Simulation summary

AgSb4Te4F30 (I-4, no. 82) by r²SCAN+rVV10 -> volume 17.6 Å³ per atom
CuAlI4 (I-4, no. 82) by HSE06 hybrid DFT -> volume 41.2 Å³ per atom
Pa4N5Te3 (Cmcm, no. 63) by r2SCAN meta-GGA -> volume 20.2 Å³ per atom
B5C6N5 (Cm, no. 8) by r²SCAN+rVV10 -> volume 8.8 Å³ per atom
Ge2NbOF7 (Pc, no. 7) by r²SCAN+rVV10 -> volume 16.6 Å³ per atom
Y4C5 (Pbam, no. 55) by r2SCAN meta-GGA -> volume 16.1 Å³ per atom
Sr2Bi2O7 (Fd-3m, no. 227) by BEEF-vdW -> volume 16.1 Å³ per atom
Mg8MoCd7Sn15BAs32 (P1) by r²SCAN+rVV10 -> volume 26.9 Å³ per atom